Crystal	System	Functional	Remark	Reactive adsorption energy E_ads vs. gas-phase adsorbate (more negative = stronger binding) [eV]
H2S on clean anatase TiO2(001)	coverage 0.78 per nm², reacted: split into SH (on Ti) and H (on O), 1 S-H bond opened	RPBE-D3//r²SCAN+rVV10	not checked against measurements; the real surface's reconstruction is left out; other products may be lower	-1.41
MoO2Cl2 adsorbed on Ge(100)-(2×1), with one H on each dimer atom	coverage 0.78 per nm², reacted: its Mo on 1 Ge, 1 of its O on 1 Ge, inserted into a surface bond, and in the surface 1 Ge-Ge bond opened	RPBE-D3//r²SCAN+rVV10	not checked against measurements; other products may be lower	-0.36